crystal & symmetry & functional & result \\
\hline
Mg2Cu2In & P4/mbm & r2SCAN & size of the Cu NMR quadrupolar coupling C_Q 14.2 MHz; highest Cu NQR frequency 8.14 MHz; electric field gradient V_zz at In 15.9 ×10²¹ V/m²; quadrupole asymmetry parameter for indium 0.00; size of the In NMR quadrupolar coupling C_Q 296 MHz; highest In NQR frequency 49.3 MHz \\
CsLiMgS2 & I-4m2 & r2SCAN+rVV10 & 11 component of the elastic stiffness tensor in Voigt notation 70.3 GPa; 12 component of the elastic stiffness tensor in Voigt notation 12.0 GPa; 13 component of the elastic stiffness tensor in Voigt notation 17.9 GPa; 33 component of the elastic stiffness tensor in Voigt notation 45.3 GPa; 44 component of the elastic stiffness tensor in Voigt notation 16.3 GPa; 66 component of the elastic stiffness tensor in Voigt notation 26.6 GPa \\